CaNbB4 (P6/mmm) / r²SCAN / volume 10.4 Å^3/atom